(110) zincblende magnesium selenide surface, 12.6 Å slab | PBE+D3(BJ) | calculated bandgap energy 2.71 eV; vs measured: bulk MgSe (zincblende, F-43m): band gap = 4.0 eV
monoclinic KLaO₆Ti₂ (Cm, monoclinic), Hf on the Ti site (HfTi) (site 2 of 2), on 1 of 6 sublattice sites | MACE-MPA-0+D3(BJ) (machine-learned potential) (remark: doubtful) | substitutional energy -1.18 eV
cubic sodium molybdate, Nb on the Mo site (NbMo), on 1 of 4 sublattice sites | optB88-vdW | net spin magnetisation per cell 1 Bohr magnetons | largest local spin magnetic moment μ_spin 0.207 Bohr magnetons
(110) cubic BeNi surface (Pm3̄m, cubic), 11.0 Å slab | PBEsol | DOS within ~0.2 eV of EF 0.411 states/eV per atom
(100) monoclinic MoSi₆W₂ surface (C2/m, monoclinic), 11.7 Å slab | PBEsol | mean nearest-neighbor separation 2.552 Å | vertical distance between the film's topmost and bottommost nuclei 10.26 Å | minimum atomic pair distance r_min 2.509 Å
IrNiCu2Al4 (Cmmm) | PBE | cell length a 5.936 Å | length of lattice vector b 8.431 Å | cell length c 4.207 Å | density 7.665 g/cm³ | mean nearest-neighbor separation 2.561 Å | average distance d_avg from Ir to the 14 nearest atoms 2.750 Å
(100) tetragonal B₂V₃ surface (P4/mbm, tetragonal), 8.6 Å slab | LDA (remark: doubtful: it includes the strain energy of another functional's geometry) | surface energy per unit area 4.47 J/m²
monoclinic AlGa₂InLi₄O₈ (C2, monoclinic) | SevenNet-l3i5 (machine-learned potential) | E_form -2.10 eV/atom
(100) tetragonal HfO₄Zr surface (I4̄m2, tetragonal), 6.0 Å slab | PBEsol | electron affinity 2.94 eV
Co3Ag3Cu3InPd2 (P3m1) | PBEsol | E_form 0.19 eV/atom
La2Si3N4O3 (P-421m), (100) surface, 3.9 Å film | MACE-MPA-0 (machine-learned potential) | surface energy per unit area 1.51 J/m²
(010) orthorhombic Nb₃O₈Ti surface (Cmmm, orthorhombic), 3.5 Å slab | PW91 (remark: doubtful: it includes the strain energy of another functional's geometry) | surface energy per unit area 1.14 J/m²